DFT-r2SCAN predicts that the neutral point defect Va_Se (site 2 of 2) in a sheet of ordered HfS1.5Se0.5 (36-atom host supercell) has a thickness d from the bottommost to the topmost atom of 3.190 angstrom, a mean outward relaxation of the nearest neighbours around the defect of 0.357 angstrom and a largest displacement of a host atom of 0.372 angstrom. DFT-r2SCAN gives the neutral point defect I_Br in a sheet of Bi2O2BrI (24-atom host supercell) a thickness d from the bottommost to the topmost atom of 6.262 angstrom, a mean outward relaxation of the nearest neighbours around the defect of -0.003 angstrom and a largest displacement of a host atom of 0.010 angstrom.